tetragonal Ta-Cu-Zn compound TaCu2Zn3 (110) surface [P4/mmm], 8.0 Å film
functional: r2SCAN
work function: 4.4 eV

tetragonal Hf2CoN2 (hafnium cobalt nitride) [I4/mmm], (001) facet, 5.8 Å film
functional: r2SCAN
remark: doubtful
work function: 3.4 eV

rhombohedral TiSTe [R-3m], nanosheet, 2 layers
functional: HSE06+D3(BJ)
work function: 4.9 eV

orthorhombic YB (yttrium boride) [Cmcm], (100) facet, 7.0 Å film
functional: HSE06
work function: 3.8 eV

Ca-Nb-Rh compound CaNbRh2, (110) surface slab, about 9 Å thick (on the ordered crystal's own axes), with Sr for the outermost Ca
functional: v2-sregTM
work function: 3.2 eV

tetragonal Mg2Pt4Pd2B (magnesium platinum palladium boride) [I4/mmm], (101) facet, 13.9 Å film
functional: v2-sregTM
work function: 5.0 eV

orthorhombic Ti-V-Mn compound TiV2Mn (100) surface [Immm], 8.8 Å film
functional: r2SCAN
remark: doubtful
work function: 3.8 eV

Fe-Co-Ni compound Fe5CoNi4, (110) surface slab, about 8 Å thick ({310} on the underlying tetragonal axes)
functional: v2-sregTM
work function: 4.3 eV